Relaxed structures from a DFT study of Si on P's site at the P core of the 90° Shockley partial in GaP (F-43m)

They can include metastable forms and reference structures, such as a clean host or a free molecule. Learned potentials proposed many of the starting structures, and made any amorphous part.

The defect in the dipole's cell (Ga288P287Si, net moment 1 μB), relaxed in r2SCAN:
576
Lattice="18.8726 -18.9398 0.0166 21.1277 18.9398 -0.0294 0 0 15.4207" pbc="T T T"
Ga 21.843 -15.373 0.011
P 15.073 -13.01 0.011
P 21.749 -13.012 0.007
Ga 17.303 -12.219 0.012
P 10.559 -9.857 0.021
P 17.276 -9.853 0.008
Ga 19.506 -9.068 0.006
P 19.543 -6.704 0.006
P 26.163 -6.715 -0.001
Ga 28.382 -5.952 0.016
Ga 8.265 -5.881 0.015
Ga 15.099 -5.901 0.001
Ga 21.772 -5.914 0.002
P 28.446 -3.587 0.007
P 34.833 -3.647 -0.006
P 8.177 -3.517 0.012
P 21.894 -3.55 0
Ga 3.656 -2.756 0.011
Ga 17.496 -2.756 0
P 17.827 -0.406 0
Ga 1.054 0.403 0.01
P 34.084 2.715 0.007
P 20.34 2.76 -0.006
P 13.808 2.889 -0.008
Ga 16.008 3.608 -0.003
Ga 22.585 3.559 -0.01
Ga 36.304 3.565 -0.008
P 16.074 5.948 0.005
P 22.687 5.921 -0.004
P 29.43 5.87 0.033
Ga 18.282 6.722 -0.003
Ga 24.929 6.7 0
Ga 31.677 6.686 -0.002
P 11.67 9.05 -0.01
P 18.298 9.074 0.002
P 24.958 9.07 -0.002
Ga 13.881 9.81 0.029
Ga 20.508 9.868 -0.006
Ga 27.193 9.864 0.009
P 20.466 12.229 -0.009
P 27.166 12.235 -0.007
Ga 16.048 12.947 -0.004
Ga 22.68 13.02 -0.012
P 22.568 15.382 -0.022
Ga 18.123 16.149 -0.017
P 3.31 -0.399 0.059
Ga 7.586 0.407 0.055
Ga 29.42 3.478 0.079
P 13.855 12.151 0.072
Ga 30.676 -2.886 0.207
Ga 13.398 0.592 0.216
P 31.294 -0.593 0.761
Ga 11.147 0.594 1.309
P 33.354 -0.6 1.662
P 11.767 -3.43 1.792
P 10.552 2.835 1.826
P 16.326 -16.169 1.938
Ga 18.54 -15.367 1.94
P 18.429 -13.009 1.936
P 25.042 -12.979 1.914
Ga 13.911 -12.254 1.939
Ga 20.645 -12.22 1.934
P 13.908 -9.865 1.934
P 20.614 -9.86 1.931
P 27.22 -9.858 1.915
Ga 16.153 -9.069 1.938
Ga 22.828 -9.066 1.93
Ga 29.442 -9.135 1.928
P 29.433 -6.803 1.933
P 16.194 -6.695 1.94
P 22.859 -6.709 1.928
P 9.449 -6.632 1.938
Ga 18.442 -5.914 1.934
Ga 25.078 -5.934 1.924
Ga 11.707 -5.82 1.876
P 25.171 -3.573 1.918
P 4.823 -3.529 1.947
P 18.569 -3.548 1.938
Ga 33.755 -2.925 1.939
Ga 27.389 -2.819 1.929
Ga 14.117 -2.705 1.903
Ga 20.819 -2.749 1.924
P 27.704 -0.459 1.855
P 21.135 -0.395 1.909
Ga 16.824 0.405 1.945
Ga 23.401 0.404 1.857
Ga 37.766 0.413 1.9
P 4.071 2.766 1.921
P 17.043 2.763 1.925
P 23.699 2.758 1.91
Ga 32.835 3.429 1.931
Ga 25.986 3.517 1.911
Ga 6.238 3.617 1.889
Ga 19.262 3.558 1.924
Ga 12.717 3.675 1.901
P 32.793 5.837 1.919
P 19.363 5.918 1.925
P 26.056 5.895 1.923
P 12.765 5.998 1.925
Ga 8.368 6.747 1.874
Ga 14.983 6.716 1.934
Ga 21.585 6.715 1.924
P 21.615 9.079 1.924
P 28.334 9.068 1.938
Ga 17.191 9.845 1.932
Ga 23.842 9.871 1.924
P 17.152 12.197 1.932
P 23.812 12.239 1.919
Ga 19.348 13.002 1.922
Ga 26.04 13.044 1.922
P 19.237 15.361 1.91
Ga 21.428 16.168 1.905
P 21.122 18.531 1.907
Ga 9.439 -9.031 1.951
Ga 31.63 -6.053 2.039
Ga 7.055 -2.692 1.977
P 14.614 -0.384 1.977
Ga 4.441 0.413 1.976
Ga 28.311 6.675 1.963
P 14.988 9.055 1.952
P 6.733 -0.333 2.096
P 30.489 2.653 2.061
P 31.588 -3.716 2.167
Ga 29.865 0.355 2.37
P 11.315 -0.353 3.539
Ga 26.606 0.378 3.74
Ga 34.309 0.384 3.719
Ga 26.118 -9.108 3.847
P 12.812 -6.633 3.835
P 28.33 -3.768 3.849
P 21.894 -3.555 3.849
Ga 24.123 -2.766 3.843
Ga 10.744 -2.653 3.77
P 24.391 -0.408 3.818
P 36.608 -0.413 3.766
Ga 1.076 0.407 3.845
P 34.052 2.736 3.838
P 13.747 2.771 3.815
P 20.349 2.761 3.849
P 7.285 2.889 3.836
Ga 15.959 3.549 3.849
Ga 22.595 3.557 3.84
Ga 36.297 3.552 3.827
Ga 9.48 3.668 3.772
P 22.697 5.925 3.847
P 9.468 6.001 3.796
Ga 11.674 6.75 3.849
Ga 24.94 6.711 3.848
P 24.977 9.088 3.848
P 20.46 12.216 3.849
P 27.218 12.292 3.845
Ga 22.672 13.01 3.844
P 22.555 15.371 3.835
Ga 18.125 16.169 3.829
P 19.65 -16.173 3.867
Ga 21.851 -15.372 3.867
P 15.068 -13.022 3.862
P 21.745 -13.017 3.861
Ga 17.301 -12.227 3.862
Ga 23.948 -12.224 3.855
P 10.558 -9.867 3.873
P 17.277 -9.862 3.86
P 23.909 -9.874 3.856
Ga 19.508 -9.074 3.858
Ga 12.791 -9.028 3.854
P 26.119 -6.77 3.854
P 19.548 -6.711 3.857
Ga 28.34 -6.086 3.861
Ga 15.079 -5.875 3.865
Ga 21.775 -5.915 3.854
Ga 8.335 -5.779 3.871
P 34.844 -3.624 3.882
P 15.175 -3.503 3.873
P 8.354 -3.363 3.872
Ga 3.634 -2.766 3.865
Ga 17.469 -2.741 3.862
P 3.308 -0.405 3.864
P 17.814 -0.391 3.906
Ga 13.529 0.401 3.892
Ga 20.075 0.405 3.861
P 27.076 2.713 3.869
P 16.049 5.906 3.859
P 29.426 5.858 3.916
Ga 18.263 6.696 3.853
Ga 31.678 6.673 3.855
P 11.666 9.081 3.856
P 18.288 9.052 3.855
Ga 13.888 9.805 3.885
Ga 20.498 9.855 3.852
Ga 27.216 9.903 3.856
P 13.87 12.14 3.926
Ga 16.051 12.96 3.867
Ga 29.405 3.463 3.981
Ga 30.447 -2.923 4.099
Ga 7.715 0.587 4.081
P 29.876 -0.615 4.644
Ga 9.961 0.589 5.179
P 27.801 -0.606 5.513
P 33.426 -0.465 5.691
Ga 37.73 0.402 5.706
P 10.523 2.831 5.682
Ga 12.727 3.586 5.746
Ga 8.372 6.74 5.739
P 21.122 18.541 5.736
P 16.302 -16.176 5.788
Ga 18.525 -15.378 5.792
P 18.419 -13.017 5.792
P 25.041 -12.978 5.794
Ga 13.945 -12.215 5.79
Ga 20.638 -12.228 5.79
P 20.606 -9.868 5.788
P 27.222 -9.859 5.776
P 13.925 -9.84 5.779
Ga 16.166 -9.059 5.786
Ga 22.82 -9.075 5.782
Ga 29.438 -9.115 5.802
Ga 9.439 -9.033 5.799
P 29.431 -6.781 5.81
P 16.206 -6.693 5.78
P 22.846 -6.721 5.784
P 9.448 -6.636 5.797
Ga 25.065 -5.96 5.783
Ga 18.451 -5.913 5.783
Ga 11.704 -5.822 5.78
P 4.803 -3.554 5.785
P 18.579 -3.552 5.779
P 25.135 -3.608 5.782
P 11.756 -3.427 5.777
Ga 27.348 -2.915 5.764
Ga 20.828 -2.753 5.779
Ga 33.73 -2.831 5.791
Ga 7.023 -2.709 5.782
Ga 14.08 -2.683 5.822
P 21.145 -0.4 5.781
Ga 4.303 0.41 5.814
Ga 16.684 0.407 5.83
Ga 23.382 0.415 5.763
P 4.066 2.772 5.782
P 17.025 2.757 5.781
P 23.682 2.767 5.776
Ga 19.256 3.548 5.775
Ga 25.952 3.545 5.774
Ga 32.919 3.538 5.804
Ga 6.243 3.618 5.787
P 12.754 5.936 5.763
P 19.359 5.912 5.78
P 26.046 5.915 5.783
P 32.842 5.909 5.781
Ga 14.967 6.696 5.787
Ga 21.584 6.706 5.776
Ga 28.297 6.703 5.814
P 14.982 9.04 5.807
P 21.614 9.07 5.778
P 28.328 9.086 5.789
Ga 17.189 9.829 5.784
Ga 23.84 9.859 5.776
P 17.157 12.18 5.784
P 23.806 12.226 5.77
Ga 19.347 13.007 5.774
Ga 26.031 13.025 5.769
P 19.235 15.37 5.762
Ga 21.429 16.176 5.761
Ga 31.638 -6.041 5.866
P 6.503 -0.386 5.856
P 14.384 -0.329 5.939
P 30.685 2.7 5.92
P 31.602 -3.701 5.951
Ga 31.284 0.398 6.237
P 9.792 -0.378 7.392
Ga 10.405 -2.678 7.619
P 24.536 -0.407 7.628
Ga 26.851 0.377 7.596
Ga 34.529 0.368 7.581
Ga 9.492 3.636 7.626
P 19.641 -16.174 7.721
Ga 21.844 -15.373 7.722
P 15.071 -13.011 7.722
P 21.748 -13.012 7.718
Ga 17.302 -12.22 7.722
Ga 23.944 -12.187 7.711
P 10.559 -9.855 7.73
P 17.275 -9.853 7.718
P 23.922 -9.839 7.711
Ga 19.506 -9.068 7.716
Ga 26.138 -9.069 7.703
Ga 12.801 -9.05 7.71
P 12.84 -6.67 7.689
P 19.544 -6.704 7.715
P 26.16 -6.717 7.713
Ga 28.379 -5.96 7.733
Ga 8.265 -5.881 7.725
Ga 15.099 -5.901 7.711
Ga 21.774 -5.913 7.713
P 28.439 -3.596 7.73
P 34.831 -3.647 7.706
P 8.177 -3.517 7.723
P 15.224 -3.538 7.706
P 21.897 -3.549 7.71
Ga 3.656 -2.756 7.723
Ga 17.496 -2.756 7.71
Ga 24.131 -2.754 7.706
P 17.825 -0.406 7.709
P 36.74 -0.422 7.663
Ga 1.055 0.403 7.723
Ga 20.061 0.405 7.693
P 27.116 2.73 7.674
P 34.078 2.715 7.717
P 7.332 2.782 7.694
P 20.339 2.76 7.705
P 13.807 2.889 7.702
Ga 16.008 3.607 7.708
Ga 22.584 3.561 7.704
Ga 36.301 3.563 7.7
P 16.074 5.948 7.715
P 22.687 5.922 7.708
P 29.429 5.876 7.735
P 9.463 5.972 7.661
Ga 11.675 6.715 7.689
Ga 18.282 6.722 7.709
Ga 24.929 6.701 7.713
Ga 31.677 6.689 7.71
P 11.67 9.049 7.7
P 18.298 9.074 7.714
P 24.958 9.07 7.709
Ga 13.88 9.81 7.734
Ga 20.508 9.868 7.706
Ga 27.194 9.863 7.72
P 20.467 12.229 7.703
P 27.166 12.235 7.704
Ga 16.047 12.945 7.705
Ga 22.681 13.02 7.699
P 22.569 15.382 7.69
Ga 18.121 16.15 7.692
P 3.31 -0.399 7.77
Ga 7.587 0.407 7.766
Ga 29.421 3.488 7.79
P 13.853 12.151 7.776
Ga 30.66 -2.886 7.943
Ga 13.397 0.592 7.927
P 31.245 -0.587 8.461
Ga 11.148 0.594 9.02
P 33.317 -0.603 9.354
P 11.768 -3.429 9.502
P 10.552 2.835 9.536
P 16.321 -16.169 9.647
Ga 18.537 -15.369 9.65
P 18.427 -13.01 9.646
P 25.04 -12.981 9.624
Ga 20.643 -12.221 9.644
P 13.91 -9.861 9.644
P 20.612 -9.862 9.641
P 27.218 -9.862 9.626
Ga 16.154 -9.067 9.648
Ga 22.826 -9.067 9.641
Ga 29.439 -9.139 9.639
P 29.43 -6.81 9.648
P 22.857 -6.711 9.639
P 9.45 -6.632 9.648
Ga 18.443 -5.913 9.644
Ga 25.075 -5.934 9.639
Ga 11.708 -5.82 9.586
P 25.172 -3.575 9.633
P 18.569 -3.548 9.647
Ga 33.736 -2.927 9.645
Ga 14.117 -2.705 9.614
Ga 20.82 -2.749 9.634
P 27.727 -0.461 9.572
P 21.136 -0.395 9.613
Ga 23.404 0.404 9.564
Ga 37.753 0.411 9.607
P 4.07 2.765 9.632
P 17.043 2.763 9.636
P 23.704 2.757 9.62
Ga 32.825 3.44 9.64
Ga 25.992 3.515 9.632
Ga 6.237 3.616 9.6
Ga 19.262 3.558 9.636
Ga 12.717 3.675 9.611
P 32.797 5.846 9.629
P 19.363 5.918 9.637
P 26.059 5.893 9.634
P 12.764 5.998 9.636
Ga 8.367 6.744 9.584
Ga 14.982 6.718 9.643
Ga 21.585 6.715 9.636
P 21.616 9.079 9.635
P 28.336 9.066 9.647
Ga 17.189 9.847 9.642
Ga 23.842 9.871 9.635
P 17.149 12.199 9.643
P 23.813 12.239 9.63
Ga 19.345 13.003 9.631
Ga 26.041 13.043 9.634
P 19.234 15.363 9.62
Ga 21.425 16.169 9.615
P 21.113 18.531 9.614
Ga 13.912 -12.249 9.651
Ga 9.44 -9.03 9.662
P 16.195 -6.693 9.65
Ga 31.628 -6.059 9.744
P 4.824 -3.53 9.658
Ga 27.392 -2.816 9.66
Ga 7.055 -2.692 9.688
P 14.615 -0.384 9.687
Ga 4.441 0.412 9.687
Ga 16.825 0.405 9.656
P 30.495 2.682 9.748
Ga 28.315 6.672 9.675
P 14.986 9.057 9.659
P 6.733 -0.334 9.807
P 31.581 -3.736 9.882
Ga 29.896 0.385 10.144
P 11.316 -0.353 11.251
Ga 34.283 0.381 11.437
P 12.813 -6.63 11.545
Ga 10.745 -2.653 11.481
P 24.383 -0.41 11.521
P 36.594 -0.413 11.472
Ga 26.604 0.363 11.457
P 34.044 2.738 11.546
P 13.747 2.772 11.525
P 7.285 2.889 11.547
Ga 36.29 3.55 11.536
Ga 9.48 3.667 11.483
P 9.467 6 11.507
P 22.553 15.371 11.544
Ga 18.117 16.171 11.537
P 19.647 -16.174 11.576
Ga 21.849 -15.374 11.577
P 15.067 -13.022 11.573
P 21.742 -13.019 11.572
Ga 17.299 -12.229 11.572
Ga 23.945 -12.227 11.565
P 10.56 -9.863 11.583
P 17.277 -9.863 11.571
P 23.905 -9.879 11.566
Ga 19.507 -9.075 11.569
Ga 26.113 -9.114 11.558
Ga 12.793 -9.025 11.565
P 26.111 -6.781 11.565
P 19.546 -6.712 11.567
Ga 28.329 -6.085 11.572
Ga 15.08 -5.874 11.575
Ga 21.772 -5.916 11.564
Ga 8.336 -5.78 11.582
P 28.34 -3.78 11.564
P 21.891 -3.557 11.56
P 34.835 -3.618 11.59
P 15.177 -3.502 11.583
P 8.355 -3.363 11.583
Ga 3.633 -2.766 11.575
Ga 24.12 -2.767 11.555
Ga 17.47 -2.74 11.572
P 3.305 -0.406 11.573
P 17.817 -0.391 11.616
Ga 1.072 0.406 11.552
Ga 13.53 0.401 11.603
Ga 20.08 0.404 11.57
P 27.089 2.704 11.579
P 20.351 2.76 11.559
Ga 15.958 3.551 11.559
Ga 22.598 3.555 11.551
P 16.048 5.908 11.569
P 22.699 5.923 11.557
P 29.43 5.858 11.626
Ga 11.673 6.75 11.56
Ga 18.262 6.697 11.563
Ga 24.942 6.71 11.559
Ga 31.679 6.677 11.566
P 11.666 9.08 11.567
P 18.287 9.054 11.566
P 24.978 9.087 11.558
Ga 13.887 9.805 11.595
Ga 20.497 9.856 11.563
Ga 27.219 9.899 11.567
P 13.868 12.136 11.634
P 20.458 12.217 11.558
P 27.219 12.29 11.556
Ga 16.044 12.966 11.577
Ga 22.67 13.01 11.554
Ga 29.426 3.46 11.696
Ga 30.453 -2.878 11.798
Ga 7.715 0.586 11.792
Si 29.89 -0.604 12.362
Ga 9.961 0.589 12.889
P 27.759 -0.603 13.249
P 33.437 -0.458 13.429
Ga 37.726 0.4 13.412
P 10.523 2.832 13.393
Ga 8.371 6.739 13.45
P 21.12 18.541 13.444
P 16.298 -16.177 13.497
Ga 18.522 -15.38 13.501
P 18.418 -13.019 13.503
P 25.04 -12.979 13.505
Ga 13.948 -12.208 13.501
Ga 20.636 -12.23 13.501
P 20.603 -9.87 13.499
P 27.221 -9.861 13.486
P 13.928 -9.835 13.489
Ga 16.168 -9.057 13.496
Ga 22.817 -9.078 13.492
Ga 29.436 -9.114 13.513
Ga 9.44 -9.034 13.51
P 29.432 -6.782 13.518
P 16.206 -6.691 13.491
P 22.841 -6.725 13.495
P 9.449 -6.636 13.508
Ga 25.058 -5.964 13.492
Ga 18.451 -5.912 13.493
Ga 11.705 -5.822 13.491
P 4.803 -3.554 13.494
P 18.579 -3.551 13.489
P 25.129 -3.617 13.491
P 11.757 -3.427 13.488
Ga 27.337 -2.903 13.461
Ga 20.828 -2.753 13.489
Ga 33.722 -2.823 13.505
Ga 7.023 -2.709 13.492
Ga 14.081 -2.683 13.532
P 21.146 -0.4 13.492
Ga 4.302 0.409 13.523
Ga 16.687 0.408 13.54
Ga 23.385 0.411 13.473
P 4.065 2.771 13.491
P 17.026 2.758 13.491
P 23.688 2.765 13.486
Ga 19.257 3.548 13.484
Ga 25.961 3.542 13.478
Ga 32.923 3.549 13.518
Ga 6.242 3.617 13.498
Ga 12.727 3.587 13.457
P 12.754 5.937 13.474
P 19.36 5.911 13.489
P 26.048 5.913 13.493
P 32.849 5.919 13.491
Ga 14.966 6.697 13.498
Ga 21.585 6.706 13.485
Ga 28.301 6.698 13.526
P 14.981 9.042 13.519
P 21.613 9.07 13.487
P 28.33 9.082 13.502
Ga 17.187 9.832 13.493
Ga 23.84 9.859 13.486
P 17.154 12.182 13.492
P 23.805 12.226 13.48
Ga 19.345 13.008 13.483
Ga 26.031 13.024 13.478
P 19.232 15.371 13.469
Ga 21.426 16.176 13.47
Ga 31.642 -6.046 13.58
P 31.605 -3.72 13.645
P 6.503 -0.387 13.566
P 14.386 -0.329 13.649
P 30.705 2.718 13.646
Ga 31.273 0.393 13.96
P 9.791 -0.378 15.102
Ga 10.405 -2.678 15.33
Ga 26.838 0.368 15.264
Ga 34.552 0.372 15.295
Ga 9.492 3.636 15.336
P 19.641 -16.174 15.43
Ga 23.944 -12.187 15.421
P 23.923 -9.838 15.421
Ga 12.8 -9.05 15.421
Ga 26.14 -9.067 15.412
P 12.839 -6.67 15.4
P 15.224 -3.538 15.417
Ga 24.127 -2.754 15.41
P 24.526 -0.406 15.352
P 36.758 -0.422 15.38
Ga 20.064 0.405 15.404
P 27.113 2.724 15.385
P 7.332 2.782 15.404
P 9.463 5.972 15.371
Ga 11.675 6.716 15.4
